Calculated properties

formula  space group  theory  remark  net magnetization [μ_B/atom]
calcium tin selenide Ca2SnSe3  P-3m1  r2SCAN  -  0.00
scandium cobalt silicide Sc2CoSi2  C2/m  r2SCAN  the magnetic order is undecided  0.09